Calculated properties

Task: estimate the MS-B86bl result for Ga substituting for Sb in Sb2Se2Te (space group R-3m) (1 in 26).
Answer: calculated largest energy gap near the Fermi level 0.617 eV and calculated energy of the lowest unoccupied state relative to the highest occupied state 0.617 eV

Q: What does HSE06 hybrid DFT give for a substitutional rhenium impurity at the zinc site (Re$_{Zn}$) in LN-type SnZnO$_{3}$ (1 out of 8)?
A: The calculated largest energy gap near the Fermi level is 1.499 eV, the calculated energy of the lowest unoccupied state relative to the highest occupied state is 1.057 eV and the total magnetic moment per cell is 3 μ_B.
Experiment gives undoped SnZnO3 (R3c) a band gap of 3.4 eV.

Q: What does r2SCAN meta-GGA give for a substitutional tungsten impurity at the tin site (W$_{Sn}$) in SnCa$_{2}$O$_{4}$ (space group Pbam, No. 55) (1 out of 4) (remark: doubtful)?
A: The calculated largest energy gap near the Fermi level is 2.997 eV and the calculated energy of the lowest unoccupied state relative to the highest occupied state is 0.414 eV.
Measurements on undoped SnCa2O4 (Pbam) find a band gap of 5.05 eV.

Q: What does B3PW91 give for O1-NiO$_{2}$ (space group P$\bar{3}$m1, No. 164)?
A: The calculated largest energy gap near the Fermi level is 2.803 eV and the calculated energy of the lowest unoccupied state relative to the highest occupied state is 2.803 eV.

Q: What does TPSS give for Br substituting for S in CuZn2GaS4 (space group I-42m) (12.5% Br)?
A: The calculated largest energy gap near the Fermi level is 0.860 eV and the calculated energy of the lowest unoccupied state relative to the highest occupied state is 0.000 eV.

Q: What does r2SCAN+D3(BJ)-ATM give for a substitutional iodine impurity at the sulfur site (I$_{S}$) (site 4 of 5) in Sn$_{2}$Hf$_{2}$S$_{5}$Se$_{3}$ (space group P3m1, No. 156) (1 out of 15) (remark: doubtful)?
A: The calculated largest energy gap near the Fermi level is 0.582 eV.

Q: What does r2SCAN+D3(BJ)+SOC give for Te substituting for Se in Bi2O2Se (space group I4/mmm) (12.5% Te)?
A: The calculated largest energy gap near the Fermi level is 0.326 eV and the calculated energy of the lowest unoccupied state relative to the highest occupied state is 0.326 eV.

Q: What does rev-vdW-DF2 give for Cd substituting for Ag in LiAgAl2Se4 (space group I-4) (1 in 4)?
A: The calculated largest energy gap near the Fermi level is 1.569 eV and the calculated energy of the lowest unoccupied state relative to the highest occupied state is 0.000 eV.

Q: What does HSE06 hybrid DFT give for a neutral oxygen vacancy defect (Vac$_{O}$) (next to 2 Sc and 1 Ta) in Ta$_{2}$AlScO$_{8}$ (space group P2/m, No. 10) (supercell size: 24 atoms) (remark: doubtful: the moment doesn't fit the electron count, so bands are partly filled on this k-mesh)?
A: The calculated largest energy gap near the Fermi level is 2.549 eV, the calculated energy of the lowest unoccupied state relative to the highest occupied state is 0.000 eV, the total magnetic moment per cell is 0.755 μ_B and the largest single-site spin moment (m$_{max}$) is 0.058 μ_B.

Q: What does DFT (PBEsol) give for a neutral titanium antisite on the calcium site (Ti$_{Ca}$) in TiCa$_{6}$O$_{8}$ (space group Fm$\bar{3}$m, No. 225) (supercell size: 30 atoms)?
A: The calculated largest energy gap near the Fermi level is 2.854 eV and the calculated energy of the lowest unoccupied state relative to the highest occupied state is 0.000 eV.

Q: What does r2SCAN+rVV10 give for a neutral cobalt antisite on the lithium site (Co$_{Li}$) in CoZrLiGe (space group F$\bar{4}$3m, No. 216) (supercell size: 32 atoms)?
A: The calculated largest energy gap near the Fermi level is 0.643 eV and the calculated energy of the lowest unoccupied state relative to the highest occupied state is 0.643 eV.

Q: What does GW (G0W0@r2SCAN) give for Sn$_{2}$PbK$_{2}$Se$_{4}$ (space group C2/m, No. 12)?
A: The calculated largest energy gap near the Fermi level is 1.277 eV and the calculated energy of the lowest unoccupied state relative to the highest occupied state is 1.277 eV.

Task: estimate the HSE06 hybrid DFT result for a substitutional cesium impurity at the rubidium site (Cs$_{Rb}$) (5-fold site) in Rb$_{2}$SiS$_{3}$ (space group C2/m, No. 12) (1 out of 12).
Answer: calculated largest energy gap near the Fermi level 3.946 eV and calculated energy of the lowest unoccupied state relative to the highest occupied state 3.946 eV

Task: estimate the B3LYP result for a substitutional silver impurity at the germanium site (Ag$_{Ge}$) in orthorhombic perovskite ZnGeO$_{3}$ (1 out of 8) (remark: doubtful).
Answer: calculated largest energy gap near the Fermi level 1.882 eV

Q: What does r2SCAN meta-GGA give for a substitutional zinc impurity at the indium site (Zn$_{In}$) in InS (space group Pnnm, No. 58) (1 out of 16)?
A: The calculated largest energy gap near the Fermi level is 1.507 eV and the calculated energy of the lowest unoccupied state relative to the highest occupied state is 0.000 eV.
Experiment gives undoped InS (orthorhombic, Pnnm) a band gap of 1.9 eV.

Task: estimate the TASK result for Bi$_{2}$Ag$_{3}$Rb$_{2}$Cs (space group R$\bar{3}$m, No. 166).
Answer: calculated largest energy gap near the Fermi level 1.955 eV and calculated energy of the lowest unoccupied state relative to the highest occupied state 1.955 eV